Crystal; System; Theory; Remark; Isotropic ⁷⁵As hyperfine coupling a [MHz]; Axial ⁷⁵As hyperfine coupling b (A∥ = a + 2b) [MHz]
cubic GaAs; O on the As site next to B on the Ga site (O_As–B_Ga), charge 0, spin 1/2, about C3v symmetry, nucleus: As with 4 Ga at 2.45 to 2.46 Å, 5.85 Å from the atom with the most spin, mean of 3 alike; PBEsol on HSE06 geometries; "this charge is never the stable one; the isotropic part lacks core polarization; in a test radical the isotropic part was over 25% off the all-electron value"; 81.8; 5.91